{"formula": "Ni3Al4", "sg": "#12", "case": "+2.4% biaxial strain in the (100) plane", "xc": "EAM (force field)", "energy relative to the unstrained structure [meV per atom]": 8.575, "average in-plane stress (σ_xx + σ_yy)/2 (tensile > 0) [GPa]": 3.878}
{"formula": "AgInSn", "sg": "#107", "xc": "PBE", "theoretical E_g [eV]": 0.00}